{"compound": "Sc₇Cl₁₂", "space_group": "R3̄", "system": "substitutional Zr impurity at the Sc site (Zr(Sc)) (6-fold site), 1/14 substitution", "method": "DFT-PBEsol", "substitution energy E_sub [eV]": 1.20}
{"compound": "PtPd₂In", "space_group": "P4/mmm", "system": "neutral Pd on the In site (Pd(In)), 32-atom simulation cell", "method": "PBEsol+DMFT", "maximum dynamically screened moment of a d shell in the paramagnetic state [Bohr magnetons]": 0.065, "maximum instantaneous local moment of a d shell [Bohr magnetons]": 0.755}
{"compound": "ZrHf2Se", "space_group": "Cmcm", "method": "DFT-PBEsol", "heat of formation [eV/atom]": -0.69}
{"compound": "Zn₂PSb₃", "space_group": "Cmc2₁", "method": "DFT-PBEsol", "heat of formation [eV/atom]": 0.11}
{"compound": "TiCuNi₄", "space_group": "R3m", "method": "EAM (force field)", "K_0 [GPa]": 132}
{"compound": "Rb₂CdSnTe₄", "space_group": "I4̄2m", "method": "DFT-PBEsol", "K_0 [GPa]": 18}
{"compound": "MoIr₅", "space_group": "Amm2", "method": "rSCAN", "DOS near E_F (about ±0.4 eV) [states/eV per atom]": 0.788}
{"compound": "Ba2ZrRuO6", "space_group": "Fm-3m", "system": "neutral Zr-on-Ba antisite, 30-atom cell", "method": "DFT-PBEsol", "DOS near E_F (about ±0.4 eV) [states/eV per atom]": 0.340, "spin polarisation near the Fermi level [%]": -64.01, "net spin magnetic moment per cell [Bohr magnetons]": 4, "highest spin moment of any atom [Bohr magnetons]": 0.959}
{"compound": "Ca₅S₄Se", "space_group": "C2/m", "method": "DFT-r2SCAN", "computed lowest direct bandgap [eV]": 3.136}
{"compound": "chalcopyrite silver indium telluride", "system": "substitutional Mo impurity at the Ag site (Mo(Ag)), 10% Mo doping", "method": "DFT-r2SCAN", "remark": "doubtful: the run may have ended in a false, metastable or unconverged electronic or spin state", "avg. dopant–NN distance (4 neighbors) [angstrom]": 2.632, "volume change per atom [%]": 0.268}
{"compound": "Ga₆P₂As₃Sb", "space_group": "Pmm2", "method": "DFT-HSE06", "computed largest energy gap near the Fermi level [eV]": 1.153, "computed energy gap between occupied and unoccupied states [eV]": 1.153}
{"compound": "1T-titanium(IV) sulfide", "system": "substitutional Pt impurity at the Ti site (Pt(Ti)), 1/9 substitution", "method": "rVV10", "DOS near E_F (about ±0.4 eV) [states/eV per atom]": 0.245}